Computed values

formula  symmetry  system  functional  remark  formation enthalpy [eV per atom]
Cr4InGa  P4/nmm  -  PET-OMat-S (machine-learned potential)  -  0.13
NbVO4  Pmc21  -  r²SCAN  -  -2.72
trigonal Mo2SSe3  P3m1  -  r²SCAN+rVV10  -  -0.82
tetragonal Pb2SSe  P-4m2  -  PBEsol  -  -0.29
triclinic AgAlSe2SiTe2  P1  -  WC  doubtful: it includes the strain energy of another functional's geometry  -0.31
SnGe2SeTe2  Immm  -  TM  doubtful: it includes the strain energy of another functional's geometry  -0.17
HfMoVS6  P312  -  vdW-DF-C09  -  -1.25
CsCl-type RuV  -  -  rev-vdW-DF2  -  -0.22
Y2CoMnO6  R-3  -  r²SCAN-L  doubtful: it includes the strain energy of another functional's geometry  -2.70
tetragonal NbO5V  P4/nmm  -  TPSS  doubtful: it includes the strain energy of another functional's geometry  -2.47
rhombohedral AgNi2Sn4  R-3m  -  r²SCAN  -  -0.12
orthorhombic MnNi6Rh  Fmmm  -  PBEsol  -  -0.01
trigonal BaPtSe6Te  P312  -  PBEsol  -  -0.37
monoclinic N4NbWZr2  C2/m  -  SevenNet-l3i5 (machine-learned potential)  -  -1.04
orthorhombic As2BrClH4Hg2  Pmm2  -  HSE06+D3(BJ)  doubtful: it includes the strain energy of another functional's geometry  -0.18
PtZn2Ge  P63/mmc  -  LDA  doubtful: it includes the strain energy of another functional's geometry  -0.26
triclinic Mo2Se3Te  P-1  ordered, space group P-1, 41% unlike pairs  r²SCAN  doubtful: it includes the strain energy of another functional's geometry  -0.56
tetragonal HfO8V2Zr  P422  -  r²SCAN  -  -3.22
hexagonal CSn  P63/mmc  -  rev-vdW-DF2  -  1.27
hexagonal Ag2PSbSr2  P-6m2  -  MACE-MPA-0 (machine-learned potential)  -  -0.73
SnGe2SiO8  Cmmm  -  r²SCAN  -  -2.07
C22I14  C2/m  -  PET-MAD-S 1.6+D3(BJ) (machine-learned potential)  -  0.36
tetragonal Ni3Pd  I4/mmm  -  HSE06  doubtful: it includes the strain energy of another functional's geometry  -0.11
tetragonal GeIr8  I4/mmm  -  PET-OMat-S (machine-learned potential)  -  0.08